{"formula": "low-density amorphous InGaZnO4 (4.75 g/cm³)", "case": "O atom (bonded to 3 In; 3.01 Å from the defect) at an O vacancy (charge 0; the missing O was bonded to 2 In and 1 Ga; nearest metals In at 1.5 Å, Ga at 1.9 Å, Zn at 3.0 Å, In at 3.1 Å and Ga at 3.4 Å)", "xc": "r2SCAN meta-GGA", "remark": "such values missed their lab check; a learned potential made the glass; includes a lasting rearrangement of the glass", "C_Q(¹⁷O) [MHz]": 4.42, "EFG asymmetry parameter η": 0.79}